Calculated properties

With PBEsol on r2SCAN geometries, we obtain for interstitial O at the coherent twin boundary on (111) in Ru (Fm-3m) (remark: not checked against measurements) a defect–fault interaction energy at the energetically preferred fault site, negative if attractive of 0.217 eV and a segregation energy at the lowest-energy site near the fault (negative = bound) of 0.106 eV.